DFT results

Calculations on Nb2NiAs (P21/m) with hybrid DFT (HSE06) yield a lowest q = 0 optical phonon frequency ν_opt (minus sign if imaginary) of 101.7 1/cm.
Calculations on AsCsK2O4 (I-42m, #121) with DFT-PBEsol yield a lowest q = 0 optical phonon frequency ν_opt (minus sign if imaginary) of 38.16 1/cm, an average high-frequency dielectric constant of 2.724, a zero-frequency electronic refractive index (directional average) of 1.650 and a double refraction (n_e − n_o) of -0.001.
Calculations on hafnium chromium aluminum carbide (HfCr3Al2C2) (P3m1, #156) with SevenNet-l3i5 (machine-learned potential) yield a lowest q = 0 optical phonon frequency ν_opt (minus sign if imaginary) of 59.70 1/cm.
Calculations on BaFGaO4Sr2 (I4/mcm, #140) with SevenNet-l3i5+D3(BJ) (machine-learned potential) yield a lowest q = 0 optical phonon frequency ν_opt (minus sign if imaginary) of 78.49 1/cm.
Calculations on AlGeMn2 (P4/mmm, #123) with MACE-MPA-0 (machine-learned potential) yield a lowest q = 0 optical phonon frequency ν_opt (minus sign if imaginary) of 134.6 1/cm.
With WC, we obtain for an atomically thin sheet of MgCl2 (magnesium dichloride) (isotropic in-plane strain of +1%) a lowest q = 0 optical phonon frequency ν_opt (minus sign if imaginary) of 153.6 1/cm.
With PET-OMat-S (machine-learned potential), we obtain for Cu3Na3P2S8 (P1, #1) a lowest q = 0 optical phonon frequency ν_opt (minus sign if imaginary) of 46.45 1/cm.
Calculations on intermetallic Ti2NiLi5 (I4/mmm, #139) with hybrid DFT (HSE06) yield a lowest q = 0 optical phonon frequency ν_opt (minus sign if imaginary) of 68.07 1/cm.